Compound	Case	Functional	Remark	⁹¹Zr dipolar hyperfine term T (A∥ = a$_{iso}$ + 2T) [MHz]
monoclinic ZrO$_{2}$	F at the O position adjacent to Cl at the O position, charge -1, spin 1/2, on the O site with 3 Zr at a mean 2.09 Å and the O site with 3 Zr at a mean 2.09 Å, about C1 symmetry, nucleus: Zr with 5 O at 2.11 to 2.27 Å, 1 F at 2.35 Å and 1 Cl at 2.41 Å, 4.52 Å from the atom with the most spin	DD-PBE0 on HSE06 geometries	hardly checked against measurements for such a metal; this charge is never the stable one; the orbital term is left out, and may be large; the isotropic part lacks core polarization	0.52